formula	symmetry	system	theory	Voronoi spin population of the atom [electrons]
diamond cubic Si	No. 227	Hf interstitial defect, charge +1, spin 3/2, about Td symmetry, nucleus: Si with 4 Si at 2.32 to 2.35 Å, 4.84 Å from the atom with the most spin, mean of 4 alike	DD-PBE0 on HSE06 geometries	0.017